cubic yttrium oxide, vacancy–vacancy defect pair (V_O–V_Y), charge 0, spin 1/2, on the Y site with 6 O at a mean 2.28 Å, about C1 symmetry, nucleus: Y with 6 O at 2.19 to 2.32 Å, 2.28 Å from the atom with the most spin by HSE06 (remark: this charge is never the stable one) => atomic spin population (Voronoi partitioning) -0.010 electrons, integrated s spin density inside the atomic PAW sphere -0.002 electrons, atomic p spin population ρ_p (PAW sphere) -0.006 electrons, d-orbital spin population in the atom's PAW sphere -0.011 electrons, f-orbital spin population in the atom's PAW sphere 0.001 electrons